* Rb₂MnBr₄ (#139): DFT (PBEsol) (remark: not the ground state) calculated energy band gap 0.72 eV
* zinc-blende GaAs (F-43m): ωB97X calculated energy band gap 5.47 eV; vs lab value: band gap = 1.5 eV (300 K)
* Ni₂Ga₂Sn (#164): r²SCAN-L calculated energy band gap 0.00 eV
* MgCd2SnO4 (R3m), on the lattice of MgCd2ZnO4: DFT-LDA calculated energy band gap 0.00 eV
* Ca2LaTaO6 (C2/m), +3.38% shear strain between [100] and [010]: DFT (PBEsol) calculated energy band gap 3.43 eV
* YAg2Al (P63/mmc), on the lattice of YPd2Al: HSEsol+SOC calculated energy band gap 0.00 eV
* InAl3As3Sb (P3m1): hybrid DFT (HSE06) calculated energy band gap 1.08 eV
* Mg5S4Se (I4/mmm): r²SCAN+rVV10 calculated energy band gap 3.21 eV